DFT results

When reacted PhSH (split into C6H5S (on Ru) and H (on Ru)) on bare Ru(0001) (coverage 0.99 per nm²) is calculated with r²SCAN on r²SCAN+rVV10 geometries (remark: other products may be lower), the adsorbate-modified work function is 4.19 eV.
When intact adsorbed SiMe3(OMe) on pristine Mo(110) (coverage 0.89 per nm²) is calculated with r²SCAN on r²SCAN+rVV10 geometries, the adsorbate-modified work function is 3.37 eV.